Simulation summary

Compound, Space group, Functional, Magnetic moment [μB per atom]
Ba2Mg2Sb2Se, R-3m, DFT (PBE), 0.00
LiVSi₂O₆, "Pbcn, no. 60", r²SCAN+U, 0.00
Gd₂Cr₃Pt₁₅, "R-3m, no. 166", DFT (r2SCAN), 0.00
ThOs₂B₂, "Fddd, no. 70", DFT (r2SCAN), 0.00